PbBiS2F (P4/nmm) / r2SCAN+rVV10 / average Bader charge of Pb 1.41 e / average Bader charge of Bi 1.31 e / average Bader charge of S -0.96 e / average Bader charge of F -0.80 e